Computed values

* MgCu2Zn4 (I4/mmm, No. 139), (101) slab, 7.7 Å film: PBEsol+D3(BJ) electron work function 4.49 eV
* KCrSeTe (R3m, No. 160), (11-20) slab, 5.9 Å film: HSE06 (remark: doubtful: the run may have ended in a false, metastable or unconverged electronic or spin state) calculated energy gap 0.00 eV
* In4Te3S (Fmm2, No. 42): HSE06 formation enthalpy -0.39 eV atom⁻¹
* Ag2Zn3Ga2 (C2/m, No. 12), (100) slab, 17.3 Å film: r²SCAN+SOC electron work function 4.31 eV
* In2BP3 (I-4m2, No. 119): MACE-MPA-0 (machine-learned potential) formation enthalpy 0.04 eV atom⁻¹
* Tl4STe (P-1): PET-MAD-S 1.6 (machine-learned potential) G_VRH 9.44 GPa, Hill-averaged Young's modulus 23.89 GPa, Poisson's ratio ν_H in the Hill approximation 0.265, longitudinal wave velocity of the polycrystalline aggregate 1.923 km s⁻¹, aggregate shear-wave velocity V_S 1.088 km s⁻¹, Debye temperature (elastic) 111.3 K
* Hf3TiAl8 (R3m, No. 160), Nb(Hf) center (next to 12 Al, 1 Hf and 3 Ti), 1 in 12: r2SCAN N(E) within ~0.4 eV of E_F 0.397 states/eV per atom
* FrRb3Se2 (P-4m2, No. 115), v(Fr)[0] center, 24-atom cell: LAK total spin moment per cell 1 μ_B, largest atomic spin magnetic moment 0.084 μ_B
* Ba2Pt3CuGe4 (C222, No. 21): r2SCAN N(E) within ~0.4 eV of E_F 0.479 states/eV per atom
* Sc2V3O8 (C2/m, No. 12), F(O) center (next to 1 Sc and 2 V), 1 in 16: HSE06 total spin moment per cell 11 μ_B, largest atomic spin magnetic moment 1.619 μ_B
* HfTiC2 (P4/nmm, No. 129), v(C)[0] center (next to 1 Hf and 5 Ti), 32-atom cell: r2SCAN N(E) within ~0.4 eV of E_F 0.202 states/eV per atom
* K2CdSbH (P21/m, No. 11), (100) slab, 21.2 Å film: vdW-DF2 surface formation energy 0.22 J/m2
* NbRh (P4/mmm, No. 123), Pt(Rh) center, 1 in 16: r²SCAN+SOC (remark: doubtful: it includes the strain energy of another functional's geometry) substitution energy E_sub -0.63 eV
* MgSc3Ir2, (110) film, about 9 Å thick (on the ordered crystal's own axes): r2SCAN electron work function 3.73 eV
* TaSiGe2 (P-4m2, No. 115): r2SCAN cell volume per atom 23.3 A^3/atom
* IrCuIn4 (Fmmm, No. 69), Fe(Cu) center, 1 in 4: HSE06 (remark: doubtful) substitution energy E_sub 0.01 eV